Formula & Space group & Theory & Result \\
\hline
SrHf2CoP4 & R3m & r²SCAN & volume 19.2 Å³ per atom \\
Mn2Co3Ga & P63/mmc & r²SCAN & K0 151 GPa \\
LaCuSiTe4 & P4/nmm & r2SCAN+rVV10 & ΔEf -0.48 eV/atom \\
KSrTaTcO6 & Cmmm & r²SCAN & ΔEf -2.69 eV/atom \\
AuSbO & C2/c & r2SCAN+rVV10 & volume 18.7 Å³ per atom \\
CaBeSi & P4/nmm & r²SCAN & total magnetic moment per atom 0.00 μ_B/atom \\
HgBH3Te & P31 & HSE06 & calculated direct gap Eg^dir 3.38 eV \\
MgSiO2(TeO3) & Pbcn & r2SCAN+rVV10 & ΔEf -2.32 eV/atom \\